Ba2HfGeO6 (P4/mmm) | SevenNet-l3i5 (machine-learned potential) | C44: 106.5 GPa | ν_VRH: 0.229 | isotropic aggregate VP: 6.170 km/s | transverse acoustic velocity vT in polycrystalline form: 3.659 km/s | Debye temperature from elastic wave velocities: 503.4 K
YSc3O6 (R-3) | MACE-MPA-0 (machine-learned potential) | C44: 50.89 GPa | ν_VRH: 0.267 | isotropic aggregate VP: 7.560 km/s | transverse acoustic velocity vT in polycrystalline form: 4.260 km/s | Debye temperature from elastic wave velocities: 592.0 K